Simulation summary

Formula; Theory; Remark; Density [g/cm³]; Young's modulus [GPa]; Mean coordination; Mean bond length [Å]; Formation energy [eV/atom]
amorphous Ge₁₃Si₁₈Te₂₂Se₄₇ (at.%); r2SCAN+rVV10; a learned potential made the glass; 4.149; 15.962; 2.650; 2.420; -0.219